Simulation summary

With r2SCAN+rVV10, we obtain for tetragonal In2Pb3O6 (space group I4/mmm, tetragonal) an average electron effective mass of 0.47 mₑ.

Calculations on tetragonal Pb4CdSe5 (space group I4/mmm, tetragonal) (+1% isotropic strain within the (110) plane) with DFT (PBEsol) (remark: doubtful: the gap is so narrow that the bands may be inverted) yield an average electron effective mass of 0.20 mₑ.